At the r2SCAN+rVV10 with HSE06 band edges level, a tetragonal NbAs(001) contact on cubic BAs(110) (remark: this method failed a lab check: a barrier's change between two metals on one substrate) shows an electron barrier of 1.50 eV and a hole barrier of 0.251 eV.

According to r2SCAN+rVV10 with HSE06 band edges, monolayer ZrS2 on PdTe2 (remark: this method failed a lab check: a barrier's change between two contacts, against spectra) has an electron barrier of 0.298 eV and a hole barrier of 1.69 eV.

At the r2SCAN+rVV10 with HSE06 band edges level, P63/mmc Mg(0001) on R-3m RbLuO2(10-14) (remark: this method failed a lab check: a barrier's change between two metals on one substrate) shows an electron barrier of 1.83 eV and a hole barrier of 3.34 eV.

According to r2SCAN+rVV10 with HSE06 band edges, a Heusler Co₂FeSi(110) contact on cubic SiGe(110) (remark: this method failed a lab check: a barrier's change between two metals on one substrate) has an electron barrier of 0.165 eV and a hole barrier of 0.843 eV.

At the r2SCAN+rVV10 with HSE06 band edges level, a monoclinic NbAs₂(201̄) contact on cubic CdTe(110) (remark: this method failed a lab check: a barrier's change between two metals on one substrate) shows an electron barrier of 0.291 eV and a hole barrier of 1.00 eV.

At the r2SCAN+rVV10 with HSE06 band edges level, an α-Pt₂Si(101) contact on monoclinic La₂Si₂O₇(001) (remark: this method failed a lab check: a barrier's change between two metals on one substrate) shows an electron barrier of 3.37 eV and a hole barrier of 3.58 eV.

At the r2SCAN+rVV10 with HSE06 band edges level, a fcc Cu(110) contact on cubic AlAs(110), fit 2 (remark: this method failed a lab check: a barrier's change between two metals on one substrate) shows an electron barrier of 1.05 eV and a hole barrier of 0.932 eV.

According to r2SCAN+rVV10 with HSE06 band edges, a tetragonal CoPt(001) contact on cubic InP(100) (remark: this method failed a lab check: a barrier's change between two metals on one substrate) has an electron barrier of 0.733 eV and a hole barrier of 0.649 eV.

According to r2SCAN+rVV10 with HSE06 band edges, a hexagonal Ti₂AlC(0001) contact on fluorite CaF₂(111) (remark: this method failed a lab check: a barrier's change between two metals on one substrate) has an electron barrier of 2.12 eV and a hole barrier of 7.37 eV.

At the r2SCAN+rVV10 with HSE06 band edges level, Fm-3m Au(110) on P21/m Bi2In4S9(101), fit 3 (remark: this method failed a lab check: a barrier's change between two metals on one substrate) shows an electron barrier of 0.651 eV and a hole barrier of 1.65 eV.

At the r2SCAN+rVV10 with HSE06 band edges level, P4/mmm TiAlN2(001) [rock salt (100)] on Fddd RuGa2(111) (remark: this method failed a lab check: a barrier's change between two metals on one substrate) shows an electron barrier of 0.779 eV and a hole barrier of -0.190 eV.

According to r2SCAN+rVV10 with HSE06 band edges, a δ-NbN(100) contact on cubic Rb₂Te(111) (remark: this method failed a lab check: a barrier's change between two metals on one substrate) has an electron barrier of 0.548 eV and a hole barrier of 1.97 eV.